Computed values

Formula, Space group, Method, V/N [Å^3/atom]
ordered K0.5Na0.5Mg0.75Zn0.25P, Fmm2, HSE06, 22.8